First-principles data

Task: estimate the r²SCAN+rVV10 result for the titanium tantalum sulfide Ti2TaS6 (C2/m, #12).
Answer: elastic constant (C44) 40.3 GPa, elastic constant (C55) 43.4 GPa, elastic constant (C66) 29.8 GPa, elastic constant (C15) 19.7 GPa, elastic constant (C25) 10.9 GPa and elastic constant (C35) 37.8 GPa

Q: What does r2SCAN give for Mg2Au6ZnAl intermetallic (P-1, #2)?
A: The resistivity times mean free path along worst axis is 15.2 ×10⁻¹⁶ Ω m².